{"formula": "VRh", "sg": "Cmmm", "case": "(100) biaxial strain, ε_∥ = +4.5%, ε_⊥ = 0", "xc": "DFT (PBEsol)", "lowest optical phonon frequency at Γ (imaginary shown as negative) [cm^-1]": 119.5}
{"formula": "InSbSe3", "sg": "Cmc21", "case": "under uniaxial strain of -1.5% in the [100] direction", "xc": "rVV10", "lowest optical phonon frequency at Γ (imaginary shown as negative) [cm^-1]": 24.66}